First-principles data

Formula  Space group  Theory  Result
Cu3Au2  Immm  r²SCAN  average Cu Bader charge 0.17 e; average Au Bader charge -0.25 e
BaLa₃Te₄  Cmmm  r²SCAN+rVV10  CIELAB lightness L* 40; a* value 21; b* coordinate in CIELAB colour space -12; chroma (C*ab) 24